Simulation summary

DFT (PBE) run on Ta2NbC3 (Immm), on the lattice of Ta2VC3 finished: density of states within about 0.2 eV of the Fermi level = 0.287 states/eV per atom
DFT (PBE) run on Nb2Ta2C3Si (R3m, rhombohedral), +1.5% uniaxial strain along [0001] finished: density of states within about 0.2 eV of the Fermi level = 0.498 states/eV per atom
DFT (PBE) run on Ni2HfSi2 (I4/mmm, tetragonal), at 3 GPa finished: density of states within about 0.2 eV of the Fermi level = 0.521 states/eV per atom
LDA+U run on brucite-type H2CoO2 (remark: doubtful: the average over energy may be far from the value at the Fermi level itself, and can even change the other way) finished: density of states within about 0.2 eV of the Fermi level = 0.922 states/eV per atom
DFT (PBEsol) run on VFeO3 (R3c, rhombohedral), +3% biaxial strain in the (0001) plane (remark: doubtful) finished: density of states within about 0.2 eV of the Fermi level = 0.635 states/eV per atom, spin polarisation near the Fermi level = -100 %, largest spin moment on one atom = 3.640 μB, energy relative to the unstrained cell = 15.02 meV/atom, mean in-plane stress, positive in tension = 8.254 GPa
DFT (r2SCAN) run on BiAuSe2 (P3m1, trigonal) finished: density of states within about 0.2 eV of the Fermi level = 0.238 states/eV per atom, mean Fermi velocity = 4.341 10⁵ m/s
DFT (LDA) run on Ga (Cmce), -2% uniaxial strain along [010] finished: density of states within about 0.2 eV of the Fermi level = 0.235 states/eV per atom, mean Fermi velocity = 7.966 10⁵ m/s, energy relative to the unstrained cell = 2.759 meV/atom, uniaxial stress, positive in tension = -1.931 GPa
DFT (PBE) run on Sn3Ag (Cmmm, orthorhombic), on the lattice of AgIn3 finished: density of states within about 0.2 eV of the Fermi level = 0.403 states/eV per atom, mean Fermi velocity = 9.549 10⁵ m/s
LAK run on C15 TiBe2, at 9 GPa finished: density of states within about 0.2 eV of the Fermi level = 0.312 states/eV per atom, spin polarisation near the Fermi level = 36.00 %, largest spin moment on one atom = 0.969 μB
DFT (PBEsol) run on Cu3Sn (P-6m2), on the lattice of Au3Sn finished: density of states within about 0.2 eV of the Fermi level = 0.368 states/eV per atom
PBE+D3(BJ) run on ReMoS2Te2 (P-6m2, hexagonal), at 6 GPa finished: density of states within about 0.2 eV of the Fermi level = 0.480 states/eV per atom
DFT (PBE) run on CuTa (P4/mmm, tetragonal) finished: density of states within about 0.2 eV of the Fermi level = 0.905 states/eV per atom, mean Fermi velocity = 4.899 10⁵ m/s, shear modulus (Hill average) = 55.74 GPa, Young's modulus (Hill average) = 151.3 GPa, elastic constant C11 = 241.9 GPa, elastic constant C12 = 158.0 GPa
revTPSS run on ordered Ta0.75Nb0.25Ge (Pmmm, orthorhombic) finished: density of states within about 0.2 eV of the Fermi level = 0.658 states/eV per atom
MS2 run on ordered Hf0.5Ti0.5N (P-6m2, hexagonal) finished: density of states within about 0.2 eV of the Fermi level = 0.282 states/eV per atom
DFT (LDA) run on HfTeSe (P3m1, trigonal) finished: density of states within about 0.2 eV of the Fermi level = 0.250 states/eV per atom, mean Fermi velocity = 4.691 10⁵ m/s
DFT (PBEsol) run on CeBrCl2 (Pm, monoclinic) finished: density of states within about 0.2 eV of the Fermi level = 1.784 states/eV per atom, spin polarisation near the Fermi level = 100 %, largest spin moment on one atom = 0.981 μB